{"formula": "ordered Cd0.5Hg0.5S0.5Te0.5(11-20) surface", "sg": "#160", "case": "6.7 Å thick", "xc": "DFT-r2SCAN", "electron affinity χ [eV]": 4.3}
{"formula": "1T-hafnium(IV) sulfide", "sg": "#164", "case": "2D sheet, 2L", "xc": "DFT-HSE06", "electron affinity χ [eV]": 5.0}
{"formula": "WMoO4", "sg": "Cm", "case": "sheet, 1 layer", "xc": "PBEsol+U", "electron affinity χ [eV]": 5.6}
{"formula": "elpasolite (dipotassium sodium aluminum hexafluoride)", "case": "(110) surface, 5.7 Å thick", "xc": "DFT-PBEsol", "electron affinity χ [eV]": 1.8}
{"formula": "ordered InAs0.6Sb0.4(100) surface", "sg": "#119", "case": "4.4 Å thick", "xc": "DFT-r2SCAN", "electron affinity χ [eV]": 3.7}
{"formula": "chromium oxide bromide (CrOBr)", "case": "2D sheet", "xc": "DFT (LDA)", "electron affinity χ [eV]": 4.6}
{"formula": "GaInNSb(11-20) surface", "sg": "#156", "case": "3.9 Å thick", "xc": "DFT-PBE", "electron affinity χ [eV]": 3.2}
{"formula": "zinc-blende magnesium monoxide(110) surface", "case": "4.9 Å thick", "xc": "r2SCAN+D4", "electron affinity χ [eV]": 2.5, "experiment": "MgO (Fm-3m): electron affinity = 1.2 eV"}
{"formula": "BAl2P2As(100) surface", "sg": "#44", "case": "9.2 Å thick", "xc": "PBE+D3(BJ)", "electron affinity χ [eV]": 4.6}
{"formula": "ordered Cd0.6Hg0.4S0.6Se0.4(11-20) surface", "sg": "#160", "case": "8.6 Å thick", "xc": "PBE+D3(BJ)", "electron affinity χ [eV]": 4.4}
{"formula": "Ga6Se3Te2S", "case": "2D sheet", "xc": "PBE0@PBE", "remark": "doubtful", "electron affinity χ [eV]": 3.0}
{"formula": "MoTiZnO6(010) surface", "sg": "#8", "case": "5.5 Å thick", "xc": "DFT-PBE", "electron affinity χ [eV]": 5.1}